Calculated properties

thermal ALD, film: MoSi₂, starting surface: tetragonal MoSi₂(112), Si-terminated, pulse sequence: MoBr₄, Si₂H₆, doses: 10 Pa for 2 s then 100 Pa for 10 s, with 5 s purges by a mean-field microkinetic model on optB88-vdW//rev-vdW-DF2 (worse than guessing on published processes) (remark: this model missed its lab check; growth from the precursor alone may be false; some by-products' volatility is assumed; saturation is unsure, as dense layers rebuild the surface; a dose's limit may be the assumed depth at some temperatures) → lowest temperature of the ALD window (scanned from 50 to 400 °C) 275 °C, highest temperature of the ALD window (scanned from 50 to 400 °C) 400 °C
hydroxylated monoclinic ZrO2(-111), with 2.3 terminal OH, 2.3 bridging OH and 2.3 H2O per nm², reaction O-H* + Hf(NEtMe)4 → O-Hf(NEtMe)3* + HNEtMe (first ligand exchange), 1.33 nm² supercell by RPBE//r²SCAN+rVV10 (remark: not checked against measurements; other bonds change too) → adsorption energy before reaction (negative if bound) 1.10 eV
reaction Me-amd* → CH3CNCH3* + CH3N* on Al-terminated θ-CuAl2(001), Me-amd: N,N'-dimethylacetamidinate by rev-vdW-DF2 (remark: this method missed its lab check) → activation barrier from the adsorbed reactant 0.47 eV
Co substituting for Si at the coincidence interface of B20 CoSi(001) with bcc Ta(110), substituting for Si 1.6 Å from the interface plane, one antisite atom per 1.15 nm², matched at 6:15 surface cells, rotated by 1°, Ta strained by 2.7% and -3.2% by r²SCAN (remark: not checked against measurements; an idealized interface, with no sites tried inside the Ta; a lower structure may exist; the host has moments that may be an artifact; the interface was relaxed in a higher electronic state) → segregation energy from a substitutional site in bulk CoSi (negative if bound) -0.85 eV
H_O in low-density a-InGaZnO₄ (5.53 g/cm³), q = 0, d(H–Zn) = 1.60 Å, d(H–In) = 2.01 Å, d_min(H···O) = 2.81 Å by r²SCAN (remark: a learned potential made the glass) → Bader charge of H -0.36 e
zinc-blende AlP (space group F-43m), C on Al's site, charge +1, no free-carrier scattering by PBEsol (partly with r²SCAN force constants) + T-matrix and Boltzmann transport (remark: the same calculation in r2SCAN missed its lab check on dopants that give free carriers; the defect's scattering is probably a little low) → lattice thermal conductivity at 300 K (1e17 defects/cm³) 82.6 W/(m K), lattice thermal conductivity at 300 K (1e18 defects/cm³) 82.0 W/(m K), lattice thermal conductivity at 300 K (1e19 defects/cm³) 76.9 W/(m K), lattice thermal conductivity at 300 K (1e20 defects/cm³) 54.1 W/(m K), lattice thermal conductivity at 300 K (1e21 defects/cm³) 25.9 W/(m K)
one In atom on suspended single-layer h-BN with a 21.8° tilt GB made of 5-7 rings, N-N bonded by r²SCAN+rVV10 (remark: this method missed its lab check) → binding energy (at its deepest site, against the free atom, positive if bound) 0.69 eV, energy relative to the free atom (at the transition state for passing through) 3.39 eV, energy relative to bulk In (at its deepest site) 1.95 eV, energy relative to bulk In (at the transition state for passing through) 6.04 eV, energy relative to an adatom on the pristine sheet (at its deepest site) -0.37 eV, energy relative to an adatom on the pristine sheet (at the transition state for passing through) 3.71 eV
clean Ru(0001), reaction TiCl4 → TiCl3* + Cl*, surface cell area 1.01 nm² by rev-vdW-DF2//r²SCAN+rVV10 (remark: r2SCAN+rVV10 missed its lab check on barriers; a higher saddle may lie on the way; other bonds change too) → activation barrier (from the adsorbed state) 0.19 eV, transition-state energy (relative to the separated reactants) -2.77 eV